compound	space group	method	result
Cs$_{3}$TlHg$_{2}$Br$_{8}$ (cesium thallium mercury bromide)	P$\bar{3}$m1, No. 164	r²SCAN with spin–orbit coupling	r²SCAN bandgap including SOC 1.95 eV
TlCrBr$_{4}$ (thallium chromium bromide)	C2/c, No. 15	r²SCAN+U+rVV10	first-neighbor distance r(Cr–Br) 2.47 Å; first-neighbor distance r(Tl–Br) 3.21 Å
La-Pt-In compound La$_{4}$PtIn$_{12}$	Im$\bar{3}$m, No. 229	r²SCAN	avg. Bader charge (La) 1.28 e; avg. Bader charge (Pt) -1.22 e; avg. Bader charge (In) -0.33 e
Sr-Y-Rh compound SrYRh$_{2}$	P4/mmm, No. 123	r²SCAN	enthalpy of formation -0.50 eV per atom